According to r²SCAN, NiRh4Ga3 (Pmmm) has an ε_2 at 0.5 eV excluding the intraband (Drude) term of 38, an ε_2 at 0.75 eV excluding the intraband (Drude) term of 37, an ε_2 at 1 eV excluding the intraband (Drude) term of 29, an ε_2 at 1.25 eV excluding the intraband (Drude) term of 30, an ε_2 at 1.5 eV excluding the intraband (Drude) term of 28 and an ε_2 at 2 eV excluding the intraband (Drude) term of 25. At the r²SCAN level, ScZrPdPt (F-43m) shows an ε_2 at 3 eV excluding the intraband (Drude) term of 4.1 and an ε_2 at 5 eV excluding the intraband (Drude) term of 13. According to r²SCAN, TiCuAl (Cmcm) has an ε_2 at 0.5 eV excluding the intraband (Drude) term of 42, an ε_2 at 0.75 eV excluding the intraband (Drude) term of 37, an ε_2 at 1 eV excluding the intraband (Drude) term of 27, an ε_2 at 1.25 eV excluding the intraband (Drude) term of 26, an ε_2 at 1.5 eV excluding the intraband (Drude) term of 24 and an ε_2 at 2 eV excluding the intraband (Drude) term of 19. According to r²SCAN, SrHfRh2 (P4/mmm) has an ε_2 at 3 eV excluding the intraband (Drude) term of 8.5 and an ε_2 at 5 eV excluding the intraband (Drude) term of 9.9. According to r²SCAN, Sr2PdCu3As4 (P-4m2) has an ε_2 at 0.5 eV excluding the intraband (Drude) term of 68, an ε_2 at 0.75 eV excluding the intraband (Drude) term of 54, an ε_2 at 1 eV excluding the intraband (Drude) term of 27, an ε_2 at 1.25 eV excluding the intraband (Drude) term of 10, an ε_2 at 1.5 eV excluding the intraband (Drude) term of 5.9 and an ε_2 at 2 eV excluding the intraband (Drude) term of 5.0. According to r²SCAN, Mg2In2Sn (C2/c) has an ε_2 at 0.5 eV excluding the intraband (Drude) term of 125, an ε_2 at 0.75 eV excluding the intraband (Drude) term of 74, an ε_2 at 1 eV excluding the intraband (Drude) term of 55, an ε_2 at 1.25 eV excluding the intraband (Drude) term of 35, an ε_2 at 1.5 eV excluding the intraband (Drude) term of 23 and an ε_2 at 2 eV excluding the intraband (Drude) term of 14. At the r²SCAN level, Pd3Cu2Au3 (Pmmm) shows an ε_2 at 3 eV excluding the intraband (Drude) term of 11 and an ε_2 at 5 eV excluding the intraband (Drude) term of 4.9. At the r²SCAN level, Na2Cu2S3 (C2/m) shows an ε_2 at 3 eV excluding the intraband (Drude) term of 1.6 and an ε_2 at 5 eV excluding the intraband (Drude) term of 3.8. At the r²SCAN level, cubic perovskite BaRuO3 (Pm-3m) shows an ε_2 at 0.5 eV excluding the intraband (Drude) term of 3.6, an ε_2 at 0.75 eV excluding the intraband (Drude) term of 1.7, an ε_2 at 1 eV excluding the intraband (Drude) term of 0.88, an ε_2 at 1.25 eV excluding the intraband (Drude) term of 0.62, an ε_2 at 1.5 eV excluding the intraband (Drude) term of 0.58 and an ε_2 at 2 eV excluding the intraband (Drude) term of 1.1. According to r²SCAN, LaPdAg (Pnma) has an ε_2 at 3 eV excluding the intraband (Drude) term of 12 and an ε_2 at 5 eV excluding the intraband (Drude) term of 7.7. At the r²SCAN level, Sc2Pd5Au5 (C2/m) shows an ε_2 at 0.5 eV excluding the intraband (Drude) term of 62, an ε_2 at 0.75 eV excluding the intraband (Drude) term of 35, an ε_2 at 1 eV excluding the intraband (Drude) term of 28, an ε_2 at 1.25 eV excluding the intraband (Drude) term of 24, an ε_2 at 1.5 eV excluding the intraband (Drude) term of 24 and an ε_2 at 2 eV excluding the intraband (Drude) term of 23. At the r²SCAN level, Pt3Si2 (Cmcm) shows an ε_2 at 3 eV excluding the intraband (Drude) term of 13 and an ε_2 at 5 eV excluding the intraband (Drude) term of 8.7. According to r²SCAN, Ca2CuSi (Amm2) has an ε_2 at 3 eV excluding the intraband (Drude) term of 9.4 and an ε_2 at 5 eV excluding the intraband (Drude) term of 5.5. At the r²SCAN level, Ru2NbSn (I4/mmm) shows an ε_2 at 3 eV excluding the intraband (Drude) term of 37 and an ε_2 at 5 eV excluding the intraband (Drude) term of 13. At the r²SCAN level, BaCuF6 (R-3m) shows an ε_2 at 3 eV excluding the intraband (Drude) term of 1.4 and an ε_2 at 5 eV excluding the intraband (Drude) term of 2.0. According to r²SCAN, CaNiRh2C (P4/mmm) has an ε_2 at 0.5 eV excluding the intraband (Drude) term of 21, an ε_2 at 0.75 eV excluding the intraband (Drude) term of 29, an ε_2 at 1 eV excluding the intraband (Drude) term of 33, an ε_2 at 1.25 eV excluding the intraband (Drude) term of 45, an ε_2 at 1.5 eV excluding the intraband (Drude) term of 35 and an ε_2 at 2 eV excluding the intraband (Drude) term of 24. At the r²SCAN level, YNiZn (P-62m) shows an ε_2 at 0.5 eV excluding the intraband (Drude) term of 110, an ε_2 at 0.75 eV excluding the intraband (Drude) term of 53, an ε_2 at 1 eV excluding the intraband (Drude) term of 31, an ε_2 at 1.25 eV excluding the intraband (Drude) term of 31, an ε_2 at 1.5 eV excluding the intraband (Drude) term of 20 and an ε_2 at 2 eV excluding the intraband (Drude) term of 16. According to r²SCAN, BaCa2Zn6 (P6/mmm) has an ε_2 at 0.5 eV excluding the intraband (Drude) term of 89, an ε_2 at 0.75 eV excluding the intraband (Drude) term of 43, an ε_2 at 1 eV excluding the intraband (Drude) term of 29, an ε_2 at 1.25 eV excluding the intraband (Drude) term of 22, an ε_2 at 1.5 eV excluding the intraband (Drude) term of 17 and an ε_2 at 2 eV excluding the intraband (Drude) term of 6.8. According to r²SCAN, Y4Ir3Ga16 (P4/mmm) has an ε_2 at 3 eV excluding the intraband (Drude) term of 18 and an ε_2 at 5 eV excluding the intraband (Drude) term of 11. At the r²SCAN level, SrYPt2Ga2 (P-3m1) shows an ε_2 at 0.5 eV excluding the intraband (Drude) term of 47, an ε_2 at 0.75 eV excluding the intraband (Drude) term of 28, an ε_2 at 1 eV excluding the intraband (Drude) term of 21, an ε_2 at 1.25 eV excluding the intraband (Drude) term of 20, an ε_2 at 1.5 eV excluding the intraband (Drude) term of 17 and an ε_2 at 2 eV excluding the intraband (Drude) term of 9.6. At the r²SCAN level, L12 U3Si shows an ε_2 at 3 eV excluding the intraband (Drude) term of 23 and an ε_2 at 5 eV excluding the intraband (Drude) term of 11. According to r²SCAN, Sr2Ru3B5 (C2) has an ε_2 at 3 eV excluding the intraband (Drude) term of 12 and an ε_2 at 5 eV excluding the intraband (Drude) term of 8.1. According to r²SCAN, SrRhCu2 (R3m) has an ε_2 at 3 eV excluding the intraband (Drude) term of 8.3 and an ε_2 at 5 eV excluding the intraband (Drude) term of 4.1. At the r²SCAN level, Hf3PtN (Cmcm) shows an ε_2 at 0.5 eV excluding the intraband (Drude) term of 36, an ε_2 at 0.75 eV excluding the intraband (Drude) term of 35, an ε_2 at 1 eV excluding the intraband (Drude) term of 32, an ε_2 at 1.25 eV excluding the intraband (Drude) term of 27, an ε_2 at 1.5 eV excluding the intraband (Drude) term of 24 and an ε_2 at 2 eV excluding the intraband (Drude) term of 18.